compound	space group	functional	ΔE_f [eV per atom]
PtAg5 intermetallic	P4/mmm	r2SCAN meta-GGA	-0.01